PET-MAD-S 1.6 (machine-learned potential) run on NaCuHgSnSe4 in I-4 finished: cell volume per atom = 27.5 Å^3/atom
r²SCANh run on Ag2SiS3 in Cc, #9 finished: calculated VBM–CBM gap = 2.46 eV